First-principles data

Ge (germanium) (space group Cmcm) / r²SCAN / maximum zone-centre vibrational frequency of the computational cell: 295.5 cm^-1